DFT results

formula; case; method; remark; ¹¹⁵In quadrupolar coupling constant C_Q [MHz]; EFG asymmetry parameter η
a-InGaZnO4 (cooling rate 3 K/ps); "In atom (with a share of the trapped electrons; neighbours O at 2.16, 2.22, 2.24, 2.27 and 2.36 Å; nearest metal Ga at 2.76 Å; 4.39 Å from the defect) at interstitial H (charge -1; as a hydroxyl; nearest metals Zn at 2.3 Å, Zn at 2.5 Å, In at 2.6 Å, In at 2.6 Å and Ga at 3.0 Å)"; HSE06 on r2SCAN geometries; "such values missed their lab check, which had only other elements; a learned potential made the glass; it may ionize in a larger cell; metals trap two of the electrons, and in HSE06 such forms are almost never as stable as charge +1"; 143; 0.74